crystal & space group & case & functional & remark & result \\
\hline
S4SnW & Pmmn, no. 59 & sheet, 1-layer & optB86b-vdW & - & DOS near EF (about ±0.2 eV) 0.350 states/eV per atom \\
Au3Sc & Pmmn, no. 59 & (001) surface plane, slab thickness = 14.9 Å & DFT (PBEsol) & - & DOS near EF (about ±0.2 eV) 0.470 states/eV per atom \\
Ga2PdPtZr2 & P-6m2, no. 187 & (11-20) surface plane, slab thickness = 11.2 Å & DFT (r2SCAN) & - & DOS near EF (about ±0.2 eV) 0.671 states/eV per atom \\
Al3Pt2Sr2 & C2/m, no. 12 & (001) surface plane, slab thickness = 6.5 Å & HISS & doubtful & DOS near EF (about ±0.2 eV) 0.517 states/eV per atom \\
Bi2NiO6 & P42/mnm, no. 136 & (001) surface plane, slab thickness = 9.8 Å & DFT (r2SCAN) & - & DOS near EF (about ±0.2 eV) 0.312 states/eV per atom; highest spin moment of any atom 0.386 Bohr magnetons \\
Zr3Pt3ZnAl2 & Amm2 & (010) surface, 18.3 Å film & hybrid DFT (HSE06) & - & DOS near EF (about ±0.2 eV) 0.442 states/eV per atom \\
Ta3Al & Cmcm & - & hybrid DFT (HSE06) & - & DOS near EF (about ±0.2 eV) 0.321 states/eV per atom \\
ScTi4Ir5 & P4/mmm & (110) surface, 4.2 Å film & DFT (r2SCAN) & - & DOS near EF (about ±0.2 eV) 0.793 states/eV per atom \\
ZrIrCu & Cmcm & (100) surface, 4.2 Å film & DFT (r2SCAN) & - & DOS near EF (about ±0.2 eV) 0.683 states/eV per atom \\
Ge2Sn & I-4m2, no. 119 & - & DFT (LDA) & - & DOS near EF (about ±0.2 eV) 0.075 states/eV per atom \\
Ga6Y & P4/nbm, no. 125 & (101) surface plane, slab thickness = 9.2 Å & HISS & - & DOS near EF (about ±0.2 eV) 0.279 states/eV per atom \\
S6Sc5 & C2/m, no. 12 & (010) surface plane, slab thickness = 5.4 Å & DFT (r2SCAN) & - & DOS near EF (about ±0.2 eV) 0.421 states/eV per atom \\
CoGa2 & I4/mmm, no. 139 & (100) surface plane, slab thickness = 7.9 Å & hybrid DFT (HSE06) & - & DOS near EF (about ±0.2 eV) 0.487 states/eV per atom \\
Hf4O & - & (010) film, about 14 Å thick, with Zr for the outermost Hf & DFT (r2SCAN) & - & DOS near EF (about ±0.2 eV) 0.742 states/eV per atom \\
Pt3Rh & Pm-3m, no. 221 & - & WC & - & DOS near EF (about ±0.2 eV) 1.806 states/eV per atom; ⟨vF⟩ 3.458 10⁵ m/s \\
Au2LaNi & Cmcm, no. 63 & (010) surface plane, slab thickness = 14.6 Å & vdW-DF3-opt2 & - & DOS near EF (about ±0.2 eV) 0.605 states/eV per atom \\
YNiGe2 & Cmcm & (100) surface, 8.1 Å film & DFT (PBEsol) & - & DOS near EF (about ±0.2 eV) 0.570 states/eV per atom \\
palladium diselenide (PdSe2) & - & (11-20) film, ≈8 Å thick, Pd → Sn substitution at the outermost Pd sites & hybrid DFT (HSE06) & - & DOS near EF (about ±0.2 eV) 0.156 states/eV per atom \\
CoGe2Sr & R-3m, no. 166 & (11-20) surface plane, slab thickness = 8.0 Å & DFT (r2SCAN) & - & DOS near EF (about ±0.2 eV) 0.413 states/eV per atom; spin polarisation of the electronic states near the Fermi level -24.73 % \\
AlGa4La & Cmcm, no. 63 & (110) surface plane, slab thickness = 12.9 Å & DFT (r2SCAN) & doubtful & DOS near EF (about ±0.2 eV) 0.338 states/eV per atom \\
Co2NiPd6 & Fmmm, no. 69 & - & DFT (PBEsol) & - & DOS near EF (about ±0.2 eV) 1.013 states/eV per atom; spin polarisation of the electronic states near the Fermi level -66.12 %; highest spin moment of any atom 2.080 Bohr magnetons \\
AlInPd2 & - & (110) film, ≈9 Å thick, Al → Hf substitution at the outermost Al sites & WC & - & DOS near EF (about ±0.2 eV) 0.589 states/eV per atom \\
1T-titanium ditelluride & P-3m1, no. 164 & sheet, 1-layer & rev-vdW-DF2 & - & DOS near EF (about ±0.2 eV) 0.499 states/eV per atom \\
Ba2O6ReSr & C2/m, no. 12 & (010) surface plane, slab thickness = 11.9 Å & r2SCAN+D3(BJ) & - & DOS near EF (about ±0.2 eV) 0.577 states/eV per atom \\